Calculated properties

crystal & symmetry & case & functional & remark & result \\
\hline
BP (space group F-43m) doped with 6.7×10²⁰ cm⁻³ Si occupying 1.56% of the P sublattice & - & neutral dopants in a periodic supercell, undoped r2SCAN lattice parameters, without SOC & TASK on r2SCAN geometries & not checked against measurements & Fermi level penetration into the valence band (rigid bands of the pure host, same hole density) 0.260 eV; rigid-band DOS at EF of the host at the same p-type carrier concentration 4e+21 per eV per cm³ \\
alpha-Al2O3 & R-3c, rhombohedral & Ge_Al–Zr_Al complex, charge -1, spin 1/2, about C3 symmetry, nucleus: Zr with 6 O at 2.01 to 2.18 Å, part of the defect, 2.68 Å from the atom with the most spin & HSE & - & CQ(⁹¹Zr) -10.1 MHz; asymmetry parameter η 0.00; ∫(ρ↑ − ρ↓) dV over the atom's Voronoi cell 0.191 electrons; net s-electron spin within the atom's projector augmented-wave sphere 0.023 electrons; spin-up minus spin-down p occupation in the atom's PAW sphere 0.002 electrons; atomic d spin population ρd (PAW sphere) 0.139 electrons \\
single H-for-Mo substitution in the uppermost atomic plane of Mo(110) & - & H displaced to one side of the vacant site, energy includes forming the vacancy & rev-vdW-DF2 & metastable, as the impurity lies lower away from the site & H z-coordinate relative to the top atoms of the clean slab (positive towards vacuum) 0.87 Å; off-site displacement of H 1.70 Å; nearest H–Mo separation 1.90 Å; Bader effective charge of H -0.42 e; largest host-lattice atomic displacement u_max 0.09 Å \\
bilayer of PtSSe (S-Pt-Se from the bottom) on PtSSe (Se-Pt-S from the bottom) in AcB CaB stacking & - & atomic planes listed from the bottom, A/B/C for anions and a/b/c for cations & r2SCAN+rVV10 & not checked against measurements & E_VBM − E_vac (top-side vacuum, k at 0.23 of Γ→K) -5.320 eV; layer 1 contribution to the VBM (layers counted from the bottom) 46 %; layer 2 contribution to the VBM (layers counted from the bottom) 54 %; conduction band minimum (CBM) relative to the top-side vacuum level, at 0.50 of the way from Γ to M -4.392 eV; layer 1 contribution to the CBM (layers counted from the bottom) 57 %; layer 2 contribution to the CBM (layers counted from the bottom) 43 % \\
reaction Ni(CO)4* → Ni(CO)3* + CO* on Ni-terminated δ-Ni2Si(100) (axes b < a < c) precovered with 2.9 N(CH3)2 per nm² & - & surface cell area 1.05 nm² & rev-vdW-DF2 & this method missed its lab check on clean surfaces' barriers; the layer rearranges into a higher form than its reference, and a lower one may exist; the saddle is mainly another motion than the bond's breaking & TS energy vs. gas-phase reactant -1.67 eV \\
bare bixbyite In2O3(111) & - & surface In atom (bonded to 5 O, and to I of the adsorbate; 1.0 Å below the adsorbate-free surface's top heavy atom) beside reacted SiH2I2 (split into H2ISi (on O) and I (on In)), coverage 0.56 per nm² & PBEsol ΔSCF on r2SCAN+rVV10 geometries & its lab check passed, but had no case like this; other products may be lower & indium 3d5/2 core-electron binding energy shift (ΔCEBE) from the same level in the substrate 0.17 eV \\
P42/nmc tetragonal Hf0.5Zr0.5O2, Pr on 6.25% of cation sites, compensating O vacancies on 1.56% of O sites & - & no applied stress, one SQS realization with cell contents Hf15Zr15Pr2O63 & HSE06 on r2SCAN+rVV10 geometries & the same calculation in r2SCAN+rVV10 missed its lab check; the tetragonal cell is distorted, and is tetragonal only on average & energy referenced to the polar Pca21 structure 18.1 meV per formula unit \\
N vacancy near the interface of SiO2 on Si3N4 (model 2) & - & site in the amorphous Si3N4 film, 2.2 Å off interface 2, CN = 3 (Si) & HSE & one site in one model; this method missed its lab check; includes rebonding & offset ΔQ of the potential energy minima in the configuration coordinate diagram, +1/-1 14.9 amu^½ Å \\
intermediate in the gas-phase ligand-exchange reaction Ni(CH3)Cl + Al(CH3)3 → Ni(CH3)2 + Al(CH3)2Cl & - & on the triplet surface, with both reactant-side and product-side bonds & r2SCAN-D4//ωB97X-D3(BJ) & not checked against measurements & relative enthalpy ΔH at 298 K (isolated reactants taken as zero) -142.2 kJ/mol \\
O-vacancy defect near the interface between Al2O3 and Al0.25Ga0.75N(0001) & - & 4.7 Å into the amorphous Al2O3 from interface 2, the N face, (000-1), of Al0.25Ga0.75N against Al2O3, total charge +1, reaction: H in the O vacancy → the vacancy + H on a nearby anion & HSE06 + transition-state theory with a kT/h prefactor & one path at one site in one model; not checked against measurements & log10 of the forward rate constant (s⁻¹) from the ZPE-corrected barrier at 125 °C -26.3; log10 of the forward rate constant (s⁻¹) from the ZPE-corrected barrier at 400 °C -10.0; common logarithm of the zero-point-corrected back-reaction rate in s⁻¹ at 125 °C 10.4; common logarithm of the zero-point-corrected back-reaction rate in s⁻¹ at 400 °C 11.7 \\
C atom in an interstitial position near the boundary between nitrided SiO2 and 4H-SiC polar faces & - & 0.6 Å into the amorphous SiO2 from interface 2, the C face, (000-1), of 4H-SiC against nitrided SiO2, bonded to 1 C + 3 Si at charge +2, bonded to 1 C + 2 Si at charge -4, Fermi level at the VBM of 4H-SiC, against graphite & HISS & one site in one model; includes a wider rearrangement of the stack; the defect moves or rebonds away from this site; not checked against measurements & E_form(q = -1) 5.80 eV \\
Sb substituting for Si at the coincidence interface of Si-terminated CoSi2(111) with N-terminated wurtzite AlN(000-1) & - & one solute atom per 1.10 nm², matched at 9:13 surface cells, rotated by 13.9°, AlN strained by 0.7% and 0.7% & RPBE & not checked against measurements; an idealized interface, with no sites tried inside the AlN & energy change on moving the solute from a substitutional site in bulk CoSi2 to the most stable segregation site -1.12 eV \\
substitutional As on a threefold-coordinated Ge site with three Ge neighbors near the GeO2/Ge(001) interface & - & distance from interface 2 into the Ge: 1.4 Å & HSE & one site in one model & total spin magnetisation in charge state 0 0.00 Bohr magnetons; distance from the As atom to its nearest bonded neighbor, Ge, in the 0 charge state 2.494 Å; IAO-based partial atomic charge on As at total charge 0 0.01 e \\
Au migration along the Ti-terminated Rh(111)/TiN(111) coincidence interface & - & lattices matched 16:13 by surface cells, in-plane rotation 13.9°, TiN lattice strained to fit by -0.4% and -0.4% & RPBE & the same calculation in r2SCAN missed its lab check; an idealized interface; metastable, as the host can rebuild around the defect & migration energy of the Au–vacancy pair on Rh sites along [-101] 1.70 eV; migration energy of the Au–vacancy pair on Rh sites along [1-21] 1.70 eV \\
near-interface O vacancy with incorporated Cl in the Si4O5N2/Si(001) stack & - & z = 0.3 Å into amorphous Si4O5N2, with z = 0 at interface 1 & TASK & one site in one model; the passivant doesn't stay bonded at the defect; its depth differs with its charge; the same calculation in HSE06 missed its lab check & thermodynamic transition level ε(0/-1) relative to the Si valence band maximum 0.74 eV \\
ordered In0.25Al0.75P & P-43m, cubic & Cr_i center, ordered alloy, chemical potentials referenced to the elemental phases & rev-vdW-DF2 with HSE06 band edges & a lower state may be missing; not checked against measurements & energy of defect formation with the Fermi level at the gap centre 1.86 eV; q minimizing the formation energy E_f(q) at EF = Eg/2 above the VBM 1 e \\
BAs (space group F-43m) doped with 5.7×10²⁰ cm⁻³ S occupying 1.56% of the As sublattice & - & neutral dopants in a periodic supercell, undoped r2SCAN lattice parameters, without SOC & TASK on r2SCAN geometries & not checked against measurements & dopant-induced VB edge shift (host-core reference) -0.045 eV; band-unfolding weight of the VBM state 99 %; percentage contribution of sulfur to the valence band maximum (VBM) 0.5 %; doping-induced conduction band edge shift (aligned at the host cores) -0.079 eV; unfolded spectral weight of the conduction band minimum 96 %; fraction of the conduction band edge state on sulfur 4.4 % \\
O-deficient, Eu-doped monoclinic HfO2 (P21/c), 18.8% of cation sites holding Eu and 4.69% of O sites empty for charge neutrality & - & no applied stress, one SQS realization with cell contents Hf26Eu6O61 & HSE06 on r2SCAN+rVV10 geometries & not checked against measurements; the polar phase is strongly distorted; a more distorted form of the stress-free polar phase is lower; 4f levels left out & highest occupied state relative to that of the ferroelectric Pca2_1 phase (anion alignment) -0.03 eV; ΔEC relative to the polar Pca21 phase (aligned at the anions) -0.17 eV \\
a-Si3N4 (4.3 F nm⁻², 4.3 NH nm⁻²) & - & etch step (*N)2(*NH)SiF + COF2(g) → (*N)2SiF2 + *NH(COF) (COF2 breaking the Si-N back bond (to *NH)), 1.16 nm² slab cell, reaction at the Si with starting bonds of 1.59 Å to F and 1.69, 1.80 and 1.84 Å to N, of which the 1.69 Å one is cleaved & HSE06-D3(BJ)//r2SCAN+rVV10 & r2SCAN+rVV10 missed its lab check on barriers; its edge-sharing tetrahedra may be unusually reactive; one patch of a glass that a learned potential made; one site of one small amorphous model; the path runs on past a lower adduct; the surface is metastable, as it has a lower form & activation energy Ea with respect to the adsorbed reactant state 2.02 eV; transition-state energy relative to the separated reactants 1.65 eV; reverse barrier height (from an intermediate state) 1.07 eV; overall energy barrier (largest rise from any state to a later one) 2.02 eV \\
Si(OSiH3)2(OH)-OH + HF2⁻ + NH4⁺ reaction (aqueous, Si-O cleavage, SiO2 cluster model) & - & extra explicit H2O: 3, etchant: 1 mol/L, preassociated, mechanism: associative & ωB97M-V/SMD//B3LYP-D4 & this method missed its lab check & relative electronic energy of the pre-reactive complex (separated reactants set to zero) -50.8 kJ/mol; electronic energy ΔE of the first TS (formation of the silicon-fluorine bond) with the isolated reactants as zero -25.7 kJ/mol; relative electronic energy of the first intermediate (adduct, separated reactants = 0) -41.2 kJ/mol; electronic energy of the second transition state (hydrogen transfer) with respect to the isolated reactants -7.0 kJ/mol; electronic energy of the second intermediate (adduct) relative to the isolated reactants -46.1 kJ/mol; ΔE_elec of the adduct intermediate Int3 vs. separated reactants -51.6 kJ/mol \\
β-Ga2O3 & C2/m, monoclinic & Be_Ga–Ge_Ga complex, net charge +1, gallium site of coordination number 4, defect symmetry C1 & HSE06 at r2SCAN's lattice & - & average distance between the defect Be atom and 2 neighboring O atoms 1.622 Å \\
the reaction CN* → C* + N* on Rh(100) & - & - & harmonic transition-state theory on rev-vdW-DF2 & this method missed its lab check on barriers & log10 of the forward rate constant in s⁻¹ at 200 °C -4.5; log10 of the forward rate constant in s⁻¹ at 300 °C -1.5; log10 of the forward rate constant in s⁻¹ at 400 °C 0.6; log10 of the site-normalized backward rate constant in s⁻¹ at unit coverages, 300 °C -6.7 \\
polar orthorhombic (Pca21) ZrO2 with Ca on 6.25% of the cation sites and Ta on 12.5% of the cation sites & - & unstressed, one Zr26Ta4Ca2O64 special quasi-random structure, single-domain, long axis labelled 1, positive 3 along the polarization relative to the fluorite parent phase & HSE & not checked against measurements & elastic constant C44 82 GPa; elastic constant C55 69 GPa; elastic constant C66 109 GPa \\
wurtzite BeO & P63mc & C on Be's site, charge +2 & r2SCAN + T-matrix & not checked against measurements; the defect's scattering is probably a little low; a charged defect's resonance can depend on the cell's size & first (lowest) phonon-scattering resonance frequency, from phase shifts, whether sharp or broad 13 THz \\
zincblende Si0.5Ge0.5 & F-43m, cubic & Sb_Si–O_i complex, an ordered alloy, charge -1, Cs symmetry, local vibrational mode: the 8th highest of 8, in a phonon gap & r²SCAN & - & fractional contribution of the defect's oxygen atom to the kinetic energy of the mode 0.56; squared amplitude of the normalized mass-weighted eigenvector on a Ge atom close to the defect 0.03; displacement angle θ relative to ⟨110⟩ (defect O) 9 deg \\
In-site-doped InGaZnO4 (R3m, Zr/(Zr + In) = 4 at.%, N_Zr = 4.9×10²⁰ cm⁻³) & - & ordered uncharged dopants in a crystal with separate gallium and zinc layers, r2SCAN-optimized lattice of the undoped material, spin-orbit effects ignored & TASK on r2SCAN geometries & not checked against measurements & EF − EC (undoped host with the same number of electrons in jellium) 0.718 eV \\
amorphous In-Ga-Zn oxide (In:Ga:Zn = 1:4:1) & - & Ga atom (neighbours O at 1.85, 1.88 and 1.89 Å; H at 1.60 Å; nearest metal In at 3.04 Å; 1.6 Å from the defect) at an O vacancy holding one H (charge 0; as H on metal; the missing O was bonded to 2 Ga and 1 Zn; nearest metals Ga at 1.8 Å, Ga at 1.9 Å, Zn at 2.1 Å, Zn at 3.5 Å and In at 3.7 Å) & LAK on r2SCAN geometries & not checked against measurements; a learned potential made the glass; it may ionize in a larger cell; the isotropic part lacks core polarization; this form is never the stable one in HSE06 & ⁶⁹Ga isotropic hyperfine coupling constant 1322 MHz; ⁶⁹Ga hyperfine tensor eigenvalue closest to zero 1290 MHz; principal ⁶⁹Ga hyperfine coupling constant of intermediate magnitude 1291 MHz; ⁶⁹Ga hyperfine principal value (largest in magnitude) 1385 MHz \\
reaction Si3H8* → SiH3SiH2* + SiH3* on Si-terminated MnP-type RhSi(011) (axes b < a < c) precovered with 4.4 PF3 per nm² & - & surface cell area 1.58 nm² & optB88-vdW//rev-vdW-DF2 & the same calculation in rev-vdW-DF2 missed its lab check on clean surfaces' barriers; only an estimate, as no saddle converged & TS energy vs. gas-phase reactant 0.19 eV \\
BiSbTe3 & P2/m, monoclinic & vanadium dopant on a Bi site, alloy with ordered site occupancies & r2SCAN+rVV10 with HSE06 band edges & this method missed its lab check & most positive stable charge 0.00 e; lowest charge state that is stable -1 e \\
gaseous ZrCl3(NC4H8) & - & name: trichloro(pyrrolidino)zirconium & binary-encounter-Bethe (BEB) theory on G0W0 levels//ωB97X-D3(BJ) & not checked against measurements & rate coefficient for ionization by electron impact (Maxwell–Boltzmann distribution, k_BT_e = 2 eV) 5.4e-16 m³/s; rate coefficient for ionization by electron impact (Maxwell–Boltzmann distribution, k_BT_e = 3 eV) 5e-15 m³/s; rate coefficient for ionization by electron impact (Maxwell–Boltzmann distribution, k_BT_e = 5 eV) 3.6e-14 m³/s; rate coefficient for ionization by electron impact (Maxwell–Boltzmann distribution, k_BT_e = 10 eV) 1.9e-13 m³/s \\
WN & Pm-3m, cubic & Nb_i center & r²SCAN & not checked against measurements & solution energy of Nb relative to bulk Nb -0.63 eV \\
OH-terminated m-ZrO2(-111) (4.5 bridging OH nm⁻²) & - & surface Zr atom (bonded to 6 O, and to C of the adsorbate; 1.6 Å below the adsorbate-free surface's top heavy atom) beside intact adsorbed Ru(EtCp)2, surface coverage 0.75 nm⁻² & r2SCAN ΔSCF on r2SCAN+rVV10 geometries & its lab check passed, but had no case like this; its calibration, in a metal, may not carry over; less sure for a transition metal in a compound & Zr 3d5/2 binding energy (referenced to the vacuum level of the adsorbate-free surface, calibrated to one measured line) 185.86 eV \\